Computed values

Task: estimate the r2SCAN+rVV10 result for hafnium atom replacing molybdenum in a free-standing 2H-MoS₂ monolayer (remark: a lower bound, as the guest's own compounds aren't counted; not checked against measurements).
Answer: formation energy E_f of the neutral defect in the Mo-rich limit, relative to hcp Hf -0.37 eV and formation energy E_f of the neutral defect in the S-rich limit, relative to hcp Hf -3.14 eV

Q: What does r2SCAN+rVV10 give for B on Sn's site in free-standing monolayer 1T-SnS2 (remark: a lower bound, as the guest's own compounds aren't counted; not checked against measurements)?
A: The E_f(q = 0), Sn-rich, μ_B = μ(α-B) is 2.52 eV and the E_f(q = 0), S-rich, μ_B = μ(α-B) is 1.14 eV.

Task: estimate the rev-vdW-DF2 result for O₂ at an selenium site in freestanding monolayer 2H-WSe₂ (remark: a lower bound, as the guest's own compounds aren't counted; not checked against measurements).
Answer: defect formation energy in the neutral charge state, W-rich limit, O₂ gas as the O reservoir -3.08 eV and defect formation energy in the neutral charge state, Se-rich limit, O₂ gas as the O reservoir -2.34 eV

Task: estimate the rev-vdW-DF2 result for monolayer puckered SnS (free-standing) containing C_S (remark: a lower bound, as the guest's own compounds aren't counted; not checked against measurements).
Answer: zero-charge formation energy under tin-rich conditions, with carbon from graphite 3.71 eV and zero-charge formation energy under sulfur-rich conditions, with carbon from graphite 4.54 eV

Q: What does DFT-HSE06 give for free-standing Janus WSSe ML (2H) containing S at one W site (remark: not checked against measurements)?
A: The formation energy when neutral (from α-S and bcc W) is 6.19 eV.

Q: What does rev-vdW-DF2 give for Mo-doped 2H-WS₂ monolayer (free-standing) with Mo replacing W and a neighbouring adsorbed H atom (remark: a lower bound, as the guest's own compounds aren't counted; not checked against measurements)?
A: The charge-neutral defect formation energy for tungsten-rich growth, with molybdenum from the body-centered cubic metal and hydrogen from H₂ gas is 1.50 eV and the charge-neutral defect formation energy for sulfur-rich growth, with molybdenum from the body-centered cubic metal and hydrogen from H₂ gas is -0.99 eV.

Q: What does DFT-HSE06 give for O_Se point defect in suspended monolayer InSe (remark: not checked against measurements)?
A: The neutral defect formation energy referenced to O₂ gas and solid Se is -0.67 eV.

Q: What does DFT-HSE06 give for platinum atom replacing molybdenum in a free-standing 2H-MoTe₂ monolayer (remark: a hybrid suits the metal reservoir poorly; not checked against measurements)?
A: The formation energy in the neutral charge state with chemical potentials from fcc Pt and bcc Mo is 1.70 eV.

Task: estimate the rev-vdW-DF2 result for Al adatom on freestanding monolayer 1T-HfS₂ (remark: depends on the cell's size; not checked against measurements).
Answer: ΔHf(q = 0) vs fcc Al 0.82 eV

Q: What does r2SCAN+rVV10 give for Au_Se point defect in suspended monolayer 1T-PtSe₂ (remark: depends on the cell's size; not checked against measurements)?
A: The formation energy when neutral (from fcc Au and solid Se) is 2.24 eV.

Task: estimate the r2SCAN+rVV10 result for free-standing pentagonal PdSe₂ ML with S on one Se site (remark: a lower bound, as the guest's own compounds aren't counted; not checked against measurements).
Answer: E_f(q = 0), Se-rich, μ_S = μ(α-S) -0.02 eV and E_f(q = 0), Pd-rich, μ_S = μ(α-S) -0.27 eV

Task: estimate the r2SCAN+rVV10 result for free-standing 1T-ZrS₂ ML with OH in place of one S atom (remark: depends on the cell's size; a lower bound, as the guest's own compounds aren't counted; not checked against measurements).
Answer: zero-charge formation energy under zirconium-rich conditions, with oxygen from O₂ gas and hydrogen from H₂ gas -4.46 eV and zero-charge formation energy under sulfur-rich conditions, with oxygen from O₂ gas and hydrogen from H₂ gas -1.86 eV

Q: What does r2SCAN+rVV10 give for Re on Hf's site in free-standing monolayer 1T-HfSe2 (remark: not checked against measurements)?
A: The formation energy when neutral (from hcp Re and hcp Hf) is 4.62 eV.

Q: What does rev-vdW-DF2 give for substitutional point defect Ge_B in an unsupported h-BN monolayer (remark: depends on the cell's size; a lower bound, as the guest's own compounds aren't counted; not checked against measurements)?
A: The formation energy at q = 0 under boron-rich conditions with diamond-cubic germanium as the Ge source is 4.71 eV and the formation energy at q = 0 under nitrogen-rich conditions with diamond-cubic germanium as the Ge source is 2.16 eV.

Task: estimate the r2SCAN+rVV10 result for N₂ at an selenium site in freestanding monolayer 2H-MoSe₂ (remark: the same atoms are lower as another defect; not checked against measurements).
Answer: neutral defect formation energy referenced to N₂ gas and solid Se 2.91 eV

Task: estimate the rev-vdW-DF2 result for In_Sn point defect in suspended monolayer SnO (remark: a lower bound, as the guest's own compounds aren't counted; not checked against measurements).
Answer: uncharged-defect formation energy (Sn-rich, μ_In from solid In) 0.95 eV and uncharged-defect formation energy (O-rich, μ_In from solid In) -1.67 eV